tetragonal ScFeSi [P4/nmm, No. 129], Os$_{\mathrm{Fe}}$ center, 1 in 8 by DFT (r2SCAN) -> unit-cell parameter a 3.964 Å, lattice parameter c 6.000 Å, average nearest-neighbor distance at the 4-coordinate dopant site 2.378 Å, relative change in volume per atom 1.829 %
Cs2MgCdP2 [P-4m2], neutral F interstitial, 24-atom cell, from the pure elements by SevenNet-l3i5 (machine-learned potential) -> defect formation energy -3.7 eV
tetragonal PtAg$_3$Zn$_4$ [P4/mmm, No. 123] by DFT-PBEsol -> bulk elastic modulus 129 GPa
rhombohedral Ti$_2$Au$_2$C [R$\bar{3}$m, No. 166] by DFT-PBEsol -> near-Fermi-level density of states (DOS, window half-width ≈ 0.2 eV) 0.469 states/eV per atom, G$_{Hill}$ 66.81 GPa, Hill-averaged Young's modulus 177.1 GPa, C11 251.3 GPa, C12 114.2 GPa, C13 126.0 GPa
orthorhombic ScAu$_3$ [Pmmn, No. 59], (001)-oriented surface, 10.0 Å film by hybrid DFT (HSE06) (remark: doubtful: it includes the strain energy of another functional's geometry) -> surface formation energy 1.1 J/m^2
orthorhombic SnClBr [Pnma, No. 62], neutral Vac$_{\mathrm{Br}}$ center, 24-atom cell by hybrid DFT (HSE06) -> computed largest E$_g$ near the Fermi energy 1.769 eV, computed E$_{LUMO}$ − E$_{HOMO}$ 0.964 eV, net spin magnetic moment per cell 1 Bohr magnetons, maximum atom-resolved spin moment 0.142 Bohr magnetons
monoclinic Tl$_2$ZrCl$_4$Br$_2$ [C2/m, No. 12] by WC (remark: without LO-TO splitting) -> highest Γ-point phonon frequency 312 cm^-1
Pd3Ge4 [R-3m] by DFT (r2SCAN) -> near-Fermi-level density of states (DOS, window half-width ≈ 0.4 eV) 0.365 states/eV per atom
monoclinic CaLaN$_4$ [C2, No. 5], neutral H$_{\mathrm{i}}$ center, 24-atom cell, from the pure elements by r2SCAN-L (remark: doubtful: it includes the strain energy of another functional's geometry) -> defect formation energy 0.6 eV
orthorhombic Sr$_3$Al$_2$Si$_2$ [Immm, No. 71], (010)-oriented surface, 11.9 Å film by DFT-PBEsol -> WF 3.3 eV
rhombohedral CoPtNi$_3$ [R3m, No. 160], (11$\bar{2}$0)-oriented surface, 6.4 Å film by HSEsol -> WF 4.5 eV
Mg4Zn4TeSSe6 [Cm] by DFT (r2SCAN) (remark: doubtful: it includes the strain energy of another functional's geometry) -> ΔH$_{mix}$ relative to Mg$_2$Zn$_2$SSe$_3$ (R3m) and Mg$_2$Zn$_2$TeSe$_3$ (R3m) -0.843 meV/atom